First-principles data

the reaction RuH(PF2)(PF3)* → RuH(PF3)* + PF2* on Ru(0001)
functional: harmonic transition-state theory on r2SCAN+rVV10//rev-vdW-DF2
remark: the same calculation in rev-vdW-DF2 missed its lab check on barriers; the barrier may be too low, as DFT didn't follow the whole path; an earlier saddle may be higher
log10 of the forward rate constant in s⁻¹ (200 °C): 5.3
log10 of the forward rate constant in s⁻¹ (300 °C): 6.6
log10 of the forward rate constant in s⁻¹ (400 °C): 7.6

reaction MoOCl4* + B* → MoOCl3* + BCl* on the Mo(321) surface
functional: harmonic transition-state theory on rev-vdW-DF2
remark: this method missed its lab check on barriers; a much lower path may exist; only an estimate, as no saddle converged; further bonds break past the saddle
log10 of the forward rate constant in s⁻¹ (200 °C, per site at unit coverages): -5.2
log10 of the forward rate constant in s⁻¹ (300 °C, per site at unit coverages): -2.1
log10 of the forward rate constant in s⁻¹ (400 °C, per site at unit coverages): 0.1
log10 of the backward rate constant in s⁻¹ (300 °C, per site at unit coverages): -10.1